O_i point defect near the SiO2-on-Si3N4 interface, depth of 2.9 Å in amorphous Si3N4 from interface 1, 2 Si neighbor(s) in charge state +1, 2 Si neighbor(s) in charge state -2 | TASK (remark: one site in one model; includes a wider rearrangement of the stack; the same calculation in HSE06 missed its lab check) | E(0/-2) − E_V, with E_V of amorphous Si3N4: 2.27 eV